DFT results

Within AK13, Rb2CdSnTe4 in #121 is found to have a m_e* of 0.45 m_e.
Within LDA, In2Al2STe3 in P3m1 (-1% biaxial strain in the (0001) plane) is found to have a m_e* of 0.16 m_e.
Within r²SCAN, LiNbO3-type LiTaO3 (remark: doubtful) is found to have a m_e* of 1.07 m_e.
ScGa2BN4 in #160 was studied in r²SCAN, where its m_e* equals 0.25 m_e.
Within PBEsol, CaB2S4 in #87 is found to have a m_e* of 0.50 m_e.
CsMg3ZnPAs2 in Pmm2 was studied in LDA, where its m_e* equals 0.20 m_e.
Within HSE06, Na2CN2 in #12 (+2% biaxial strain in the (001) plane) is found to have a m_e* of 0.69 m_e.
Within rev-vdW-DF2, As2O3 in P21/m (remark: doubtful) is found to have a m_e* of 1.94 m_e.
Within PBEsol+D3(BJ), SrIn2O4 in I4/mmm is found to have a m_e* of 0.19 m_e.
Within r²SCAN+D3(BJ), ZrS3 in #11 (-0.75% uniaxial strain along [001]) is found to have a m_e* of 0.82 m_e.
Al5GaP5As in Pmm2 was studied in PBEsol, where its m_e* equals 0.32 m_e.
LaH2Br in #166 (+0.75% shear strain between [11-20] and [0001]) was studied in vdW-DF, where its m_e* equals 3.65 m_e.
Within r²SCAN, Mg3Zn3S5Se in #1 (+1.2% uniaxial strain along [100]) is found to have a m_e* of 0.23 m_e.
Within r²SCAN, Ca2Cu2ZnO2S2 in #139 is found to have a m_e* of 0.26 m_e.
Within TASK, C12H12N2Te2 in #2 (at 6 GPa) is found to have a m_e* of 0.76 m_e.
Within PBEsol, delafossite AgAlO2 in #166 (+1.5% uniaxial strain along [11-20], other dimensions held) is found to have a m_e* of 0.50 m_e.